1. PbFCl-type LaSF(001) covered by B2 TiRe(110): r2SCAN+rVV10 (remark: this method failed a lab check: work of separation) work of separation 2.14 J/m²